{"compound": "LaCoPdSb₂", "space_group": "P4/nmm", "method": "SevenNet-0 (machine-learned potential)", "bulk modulus B0 [GPa]": 105}
{"compound": "Cd₂Hg₂SeTe₃", "space_group": "Fmm2", "method": "Stillinger-Weber (force field)", "bulk modulus B0 [GPa]": 45}
{"compound": "Ba₂Pt₆Si", "space_group": "C2/m", "method": "PET-OMat-S (machine-learned potential)", "bulk modulus B0 [GPa]": 107}
{"compound": "SrPd2CdAl", "space_group": "I-4m2", "system": "on the lattice of SrPd2GaAl", "method": "PET-OMat-S (machine-learned potential)", "bulk modulus B0 [GPa]": 92}
{"compound": "CuCo", "space_group": "Pmma", "method": "PBEsol", "bulk modulus B0 [GPa]": 196}
{"compound": "CaMg₅InGa", "space_group": "C2/c", "system": "on the lattice of CaMg5AlGa", "method": "r2SCAN", "bulk modulus B0 [GPa]": 46}
{"compound": "NbSi₃C₄", "space_group": "R3m", "method": "SevenNet-l3i5 (machine-learned potential)", "bulk modulus B0 [GPa]": 188}
{"compound": "Fe₆ZnSi", "space_group": "R3̄m", "method": "PET-OMat-S (machine-learned potential)", "bulk modulus B0 [GPa]": 107}
{"compound": "Ga2PAs", "space_group": "R-3m", "method": "PBEsol", "bulk modulus B0 [GPa]": 71}
{"compound": "HfNb₂Si₃Ge₃", "space_group": "C2", "method": "SevenNet-l3i5 (machine-learned potential)", "bulk modulus B0 [GPa]": 132}
{"compound": "Cs2LiCoF6", "space_group": "P-3m1", "method": "SevenNet-l3i5 (machine-learned potential)", "bulk modulus B0 [GPa]": 23}
{"compound": "Ti₃Co₂Si₃", "space_group": "Cmcm", "method": "PET-OMat-S (machine-learned potential)", "bulk modulus B0 [GPa]": 166}
{"compound": "Mg₂Zn₂STe₃", "space_group": "R3m", "method": "PET-OMAD-S (machine-learned potential)", "bulk modulus B0 [GPa]": 43}
{"compound": "Ni₂AgIr₄", "space_group": "Imm2", "method": "PET-OMat-S (machine-learned potential)", "bulk modulus B0 [GPa]": 220}
{"compound": "CaCd2S3", "space_group": "C2/m", "method": "HSE06", "bulk modulus B0 [GPa]": 72}
{"compound": "perovskite KTO", "method": "PET-OMat-S (machine-learned potential)", "bulk modulus B0 [GPa]": 185, "measured": "bulk modulus 230 GPa"}
{"compound": "MnPt₃", "space_group": "P6₃/mmc", "system": "on the lattice of MnFe3", "method": "PET-OMat-S (machine-learned potential)", "bulk modulus B0 [GPa]": 1133}
{"compound": "plutonium monosulfide", "space_group": "P6₃/mmc", "system": "started as NiAs type", "method": "SevenNet-0 (machine-learned potential)", "remark": "doubtful: it relaxed to a cell whose proportions differ from the given one's by over 8%", "bulk modulus B0 [GPa]": 62, "measured": "PuS (Fm-3m): bulk modulus 119 GPa"}
{"compound": "Rh₂Pt₇", "space_group": "Fmmm", "system": "on the lattice of Co2Pt7", "method": "PET-OMat-S (machine-learned potential)", "bulk modulus B0 [GPa]": 286}
{"compound": "FeCo5Ga6", "space_group": "Immm", "method": "PET-OMat-S (machine-learned potential)", "bulk modulus B0 [GPa]": 172}
{"compound": "Pt4Ni3Sn", "space_group": "I4/mmm", "system": "spins ferromagnetic", "method": "PBEsol", "bulk modulus B0 [GPa]": 234}
{"compound": "Mn2In3", "space_group": "P4/m", "system": "on the lattice of Ti2In3", "method": "r2SCAN", "bulk modulus B0 [GPa]": 57}
{"compound": "Pd₈Mn", "space_group": "I4/mmm", "method": "MACE-MPA-0 (machine-learned potential)", "bulk modulus B0 [GPa]": 141}
{"compound": "Li₃NpSe₄", "space_group": "Fmmm", "method": "SevenNet-l3i5 (machine-learned potential)", "bulk modulus B0 [GPa]": 41}
{"compound": "A15 V₃Pt", "space_group": "Pm3̄n", "method": "PET-OMat-S (machine-learned potential)", "bulk modulus B0 [GPa]": 207}
{"compound": "CoNi₂Sn₈", "space_group": "P1̄", "method": "r2SCAN", "bulk modulus B0 [GPa]": 78}
{"compound": "HfScAl", "space_group": "P63/mmc", "method": "MACE-MPA-0 (machine-learned potential)", "bulk modulus B0 [GPa]": 85}
{"compound": "HfZr₂Pt₄Ge₄", "space_group": "Immm", "method": "PBEsol", "bulk modulus B0 [GPa]": 185}
{"compound": "HfAgSi2", "space_group": "P4/nmm", "system": "on the lattice of HfCuSi2", "method": "HSE06", "bulk modulus B0 [GPa]": 191}
{"compound": "Pd2Cd", "space_group": "C2/m", "system": "on the lattice of Pd2In", "method": "PBEsol", "bulk modulus B0 [GPa]": 138}
{"compound": "SrCaNI", "space_group": "P6̄m2", "method": "PET-OMat-S (machine-learned potential)", "bulk modulus B0 [GPa]": 45}
{"compound": "CsAgPtF6", "space_group": "P312", "method": "PBEsol", "bulk modulus B0 [GPa]": 24}